Computed values

r2SCAN on r2SCAN+rVV10 geometries run on Ru(0001) with a quarter monolayer of atomic oxygen adsorbed at hcp hollows in a (2×2) arrangement, surface Ru atom (bonded to O and 9 Ru, and to O of the adsorbate; 1.1 Å below the adsorbate-free surface's top heavy atom) beside intact adsorbed Si(nPr)(OMe)3, θ = 0.57 nm⁻² finished: ground-state partial charge on Ru from Bader analysis = 0.34 e, final-state Bader charge of Ru, including the core-hole charge = 0.02 e